compound & symmetry & case & theory & remark & substitutional energy [eV] \\
\hline
InAlTe3 & R-3 & Pb substituting for Al, 1 in 6 & PBE+D3 & doubtful: it includes the strain energy of another functional's geometry & 1.2 \\
alpha-niobium subcarbide & Pnma, orthorhombic & point defect P$_{C}$, substitution level 1/8 & PBEsol & - & 0.9 \\
3R-tungsten disulphide & R3m, rhombohedral & point defect Cr$_{W}$, substitution level 1/16 & r²SCAN+rVV10 & doubtful & 0.9 \\
SnS2 & I41/amd & Sb substituting for Sn, 1 in 8 & r²SCAN+rVV10 & doubtful: it includes the strain energy of another functional's geometry & 1.2 \\